bare (010) surface of NiSi (space group Pnma, b < a and b < c), surface Ni atom (bonded to 4 Si, and to 2 C of the adsorbate; 0.2 Å above the adsorbate-free surface's top heavy atom) beside intact adsorbed acetylacetone (enol), adsorbed at a surface density of 0.89 × 10¹⁴ per cm² by r2SCAN ΔSCF on r2SCAN+rVV10 geometries (remark: its lab check passed, but had no case like this; the thin slab distorts; the surface is metastable, as it has a lower form) => core-level Ni 2p3/2 binding-energy shift (relative to the substrate's own line) -0.71 eV, initial-state part of the Ni 2p3/2 shift (relative to the substrate's own line) -0.74 eV, final-state (screening) part of the Ni 2p3/2 shift (relative to the substrate's own line) 0.03 eV